Calculated properties

| Compound | Symmetry | Method | Remark | ΔE$_{mix}$ vs. P3m1 CdZnTe$_{2}$ and P3m1 CdMgTe$_{2}$ [meV/atom] |
|---|---|---|---|---|
| Cd$_{3}$MgTe$_{6}$Zn$_{2}$ | P31m, #157 | r²SCAN+rVV10 | doubtful: it includes the strain energy of another functional's geometry | -0.393 |
| Cd$_{3}$Mg$_{2}$Te$_{6}$Zn | P31m, #157 | LDA | doubtful: it includes the strain energy of another functional's geometry | -0.974 |